First-principles data

1. cubic silicon tetrafluoride (I-43m, no. 217): HSE06+D3 density 2.163 g/cm^3, nearest-neighbor distance averaged over all atoms 1.564 Å [experiment: density = 2.12 g/cm³ (cubic)]
2. hexagonal AsC<sub>2</sub>SnTa<sub>4</sub> (P-6m2, no. 187), under biaxial strain of +1.6% in the (0001) plane: CHGNet 0.3.0 (machine-learned potential) volume 15.3 Å^3/atom